Within PBEsol on HSE06 geometries, hydrogen at an interstitial site complexed with substitutional nitrogen on the oxygen site in MgO (space group Fm-3m) (charge -1, spin 1/2, about Cs symmetry, nucleus: Mg with 1 H at 1.88 Å and 6 O at 2.08 to 2.19 Å, 1.88 Å from the atom with the most spin, mean of 2 alike) (remark: this charge is never the stable one; the isotropic part lacks core polarization) is found to have a ²⁵Mg Fermi contact term a$_{iso}$ of 0.76 MHz and an axial component b of the ²⁵Mg hyperfine tensor (A$_{∥}$ = A$_{iso}$ + 2b) of -0.62 MHz.